1. zabuyelite (Li2CO3): DFT-PBE shortest Li–neighbor distance in the first coordination shell 1.907 Å, longest center-to-vertex distance in the Li coordination polyhedron 2.037 Å
2. GaCo2LiO4 (space group C2/m): DFT-PBEsol shortest Li–neighbor distance in the first coordination shell 1.992 Å, longest center-to-vertex distance in the Li coordination polyhedron 1.992 Å
3. NaLiMn2S4 (space group Pm): DFT-PBE shortest Li–neighbor distance in the first coordination shell 2.318 Å, longest center-to-vertex distance in the Li coordination polyhedron 2.342 Å